Computed values

We ran HSE06 on CsK3Cu2P2 [Pm] and found that its calculated minimum direct energy gap is 1.66 eV and its calculated Eg^SOC is 1.66 eV.